Task: estimate the DD-PBE0 on HSE06 geometries result for substitutional Cl on the As site (Cl_{As}) in ZB GaAs (charge +1, spin 1/2, about C3v symmetry, nucleus: As with 4 Ga at 2.44 to 2.45 Å, 10.19 Å from the atom with the most spin, mean of 3 alike) (remark: this charge is never the stable one).
Answer: quadrupole coupling eQVzz/h of ⁷⁵As -3.68 MHz and net spin on the atom (in its Voronoi cell) 0.003 electrons